We ran r2SCAN on SrHfPt<sub>2</sub>Al (I-4m2, tetragonal) and found that its elastic shear modulus is 32.1 GPa, its Young's modulus (Y) is 87.3 GPa, its Poisson's ratio is 0.36, its mass density is 10.5 g/cm³, its bulk modulus −V(∂P/∂V) is 102 GPa and its Ranganathan–Ostoja-Starzewski anisotropy index is 0.58.

We ran r2SCAN on Sc<sub>12</sub>Co<sub>6</sub>Al (Im-3, cubic) and found that its elastic shear modulus is 41.2 GPa, its Young's modulus (Y) is 104 GPa, its Poisson's ratio is 0.27, its mass density is 4.25 g/cm³, its bulk modulus −V(∂P/∂V) is 75.1 GPa and its Ranganathan–Ostoja-Starzewski anisotropy index is 0.00.

When SrCuSi (P6<sub>3</sub>/mmc, hexagonal) is calculated with r2SCAN, the elastic shear modulus is 29.4 GPa, the Young's modulus (Y) is 76.3 GPa, the Poisson's ratio is 0.30, the mass density is 4.39 g/cm³, the bulk modulus −V(∂P/∂V) is 62.3 GPa and the Ranganathan–Ostoja-Starzewski anisotropy index is 0.51.

When Ni<sub>2</sub>PdSe<sub>4</sub> (Fd-3m, cubic) is calculated with r2SCAN, the elastic shear modulus is 23.9 GPa, the Young's modulus (Y) is 66.3 GPa, the Poisson's ratio is 0.39, the mass density is 6.85 g/cm³, the bulk modulus −V(∂P/∂V) is 99.3 GPa and the Ranganathan–Ostoja-Starzewski anisotropy index is 0.15.

We ran r2SCAN on Dy2Ni3B6 (Cmmm) and found that its elastic shear modulus is 148 GPa, its Young's modulus (Y) is 356 GPa, its Poisson's ratio is 0.20, its mass density is 8.20 g/cm³, its bulk modulus −V(∂P/∂V) is 199 GPa and its Ranganathan–Ostoja-Starzewski anisotropy index is 0.07.

We ran r2SCAN on Ca<sub>2</sub>RuPt<sub>3</sub>Si<sub>4</sub> (P-4m2, tetragonal) and found that its elastic shear modulus is 61.4 GPa, its Young's modulus (Y) is 161 GPa, its Poisson's ratio is 0.31, its mass density is 8.54 g/cm³, its bulk modulus −V(∂P/∂V) is 145 GPa and its Ranganathan–Ostoja-Starzewski anisotropy index is 0.08.

We ran r2SCAN on ThTi2O6 (C2/c) and found that its elastic shear modulus is 73.3 GPa, its Young's modulus (Y) is 193 GPa, its Poisson's ratio is 0.32, its mass density is 6.43 g/cm³, its bulk modulus −V(∂P/∂V) is 168 GPa and its Ranganathan–Ostoja-Starzewski anisotropy index is 0.50. Experiment gives it a density of 6.462 g/cm³ (α, single crystal, from lattice constants, X-ray).

When C<sub>2</sub>H<sub>6</sub>N<sub>4</sub>NaO<sub>4</sub>P (C2/c, monoclinic) is calculated with r2SCAN+rVV10, the elastic shear modulus is 11.1 GPa, the Young's modulus (Y) is 29.3 GPa, the Poisson's ratio is 0.32, the mass density is 2.00 g/cm³, the bulk modulus −V(∂P/∂V) is 23.3 GPa and the Ranganathan–Ostoja-Starzewski anisotropy index is 4.4.

We ran r2SCAN+rVV10 on Y4Bi3 (I-43d) and found that its elastic shear modulus is 31.0 GPa, its Young's modulus (Y) is 80.1 GPa, its Poisson's ratio is 0.29, its mass density is 7.95 g/cm³, its bulk modulus −V(∂P/∂V) is 64.0 GPa and its Ranganathan–Ostoja-Starzewski anisotropy index is 0.28.

When Sc<sub>2</sub>CuAl<sub>9</sub> (P4/mmm, tetragonal) is calculated with r2SCAN, the elastic shear modulus is 59.6 GPa, the Young's modulus (Y) is 148 GPa, the Poisson's ratio is 0.24, the mass density is 3.36 g/cm³, the bulk modulus −V(∂P/∂V) is 95.4 GPa and the Ranganathan–Ostoja-Starzewski anisotropy index is 0.09.

We ran r2SCAN on ordered Hf<sub>0.5</sub>Ti<sub>0.5</sub>Fe (Fm-3m, cubic) and found that its elastic shear modulus is 104 GPa, its Young's modulus (Y) is 265 GPa, its Poisson's ratio is 0.27, its mass density is 10 g/cm³, its bulk modulus −V(∂P/∂V) is 192 GPa and its Ranganathan–Ostoja-Starzewski anisotropy index is 0.43.

We ran r2SCAN+rVV10 on (N<sub>2</sub>H<sub>6</sub>)(HPO<sub>3</sub>F)<sub>2</sub> (C2/c, monoclinic) and found that its elastic shear modulus is 10.3 GPa, its Young's modulus (Y) is 28.0 GPa, its Poisson's ratio is 0.35, its mass density is 2.03 g/cm³, its bulk modulus −V(∂P/∂V) is 30.8 GPa and its Ranganathan–Ostoja-Starzewski anisotropy index is 2.3.

We ran r2SCAN+U+rVV10 on Ni(NH<sub>3</sub>)<sub>2</sub>C<sub>2</sub>O<sub>4</sub> (C2/c, monoclinic) and found that its elastic shear modulus is 7.4 GPa, its Young's modulus (Y) is 20.5 GPa, its Poisson's ratio is 0.38, its mass density is 2.03 g/cm³, its bulk modulus −V(∂P/∂V) is 26.9 GPa and its Ranganathan–Ostoja-Starzewski anisotropy index is 5.9.

We ran r2SCAN on WNi<sub>2</sub>Pt<sub>2</sub> (C2/m, monoclinic) and found that its elastic shear modulus is 107 GPa, its Young's modulus (Y) is 285 GPa, its Poisson's ratio is 0.33, its mass density is 17.1 g/cm³, its bulk modulus −V(∂P/∂V) is 277 GPa and its Ranganathan–Ostoja-Starzewski anisotropy index is 0.87.

We ran r2SCAN on spinel copper cobalt sulfide and found that its elastic shear modulus is 47.2 GPa, its Young's modulus (Y) is 126 GPa, its Poisson's ratio is 0.33, its mass density is 4.91 g/cm³, its bulk modulus −V(∂P/∂V) is 124 GPa and its Ranganathan–Ostoja-Starzewski anisotropy index is 0.05. In the lab, it shows a density of 4.83 g/cm³ (carrollite).

We ran r2SCAN+rVV10 on C<sub>20</sub>H<sub>22</sub>O<sub>4</sub> (C2, monoclinic) and found that its elastic shear modulus is 4.8 GPa, its Young's modulus (Y) is 12.6 GPa, its Poisson's ratio is 0.32, its mass density is 1.34 g/cm³, its bulk modulus −V(∂P/∂V) is 11.6 GPa and its Ranganathan–Ostoja-Starzewski anisotropy index is 1.5.